Calculated properties

formula, symmetry, theory, volume [Å³ per atom]
Rh-Ru-Pt compound RhRu6Pt, P-6m2, HSE06, 13.4